C14H10FNO2 (P-1, #2) / r²SCAN+rVV10 / energy separation between the two highest valence bands: 0.11 eV